First-principles data

Crystal	Space group	Case	Theory	Remark	Energy relative to the P4/nmm structure [meV/atom]
rock-salt ZrS	Fm-3m, #225	-	PET-OMat-S (machine-learned potential)	-	98.27
VPO5	P4/nmm, #129	P4/n before relaxation	LDA	doubtful: it includes the strain energy of another functional's geometry	0.02
ZrHfCu	P4/mmm, #123	-	optB86b-vdW	doubtful: it includes the strain energy of another functional's geometry	-0.35
B2 TiNi	Pm-3m	-	HSE06	doubtful: it includes the strain energy of another functional's geometry	-9.81